r²SCAN on r²SCAN+rVV10 geometries run on α-cristobalite SiO2(101) surface with 4.9 single silanol groups per nm², C atom (in C9H17HfN2O3; bonded to H, O and 2 C; one of 2 alike) of the adsorbed product of the step O-Hf(C5H5)(NMe2)2* + O3 → O-Hf(NMe2)2(C5H5O3)* (earlier: HfCp(NMe2)3 binds at O-H and loses NMe2 as HNMe2), coverage 0.61 per nm² (remark: the product may have lower forms) finished: net Bader charge of the carbon atom in the ground state = 0.43 e, Bader charge on core-ionised C, counting the hole's positive charge = -0.55 e, number of electrons gained by the adsorbate on core-hole formation from Bader analysis, which overestimates the charge transfer = 0.09, CLS_max − CLS_min for C 1s over like atoms (initial state) = 0.13 eV
r²SCAN on r²SCAN+rVV10 geometries run on bare a-InGaZnO4 surface, C atom (bonded to O and 2 C, and to O of the surface) of intact adsorbed hexafluoroacetylacetone (enol), coverage 0.86 per nm² (remark: one small patch, and a learned potential made the glass; at best metastable, as a reacted form is lower; a bond of the surface opens) finished: net Bader charge of the carbon atom in the ground state = 1.08 e, Bader charge on core-ionised C, counting the hole's positive charge = -0.02 e, number of electrons gained by the adsorbate on core-hole formation from Bader analysis, which overestimates the charge transfer = 0.72